Simulation summary

With r2SCAN, we obtain for dhcp Gd (P6_3/mmc, #194) an interband ε2 at 0.5 eV of 37, an interband ε2 at 0.75 eV of 34, an interband ε2 at 1 eV of 22, an interband ε2 at 1.25 eV of 25, an interband ε2 at 1.5 eV of 21 and an interband ε2 at 2 eV of 16. Calculations on La2Ir2Al (C2/c, #15) with r2SCAN yield an interband ε2 at 3 eV of 17 and an interband ε2 at 5 eV of 8.1.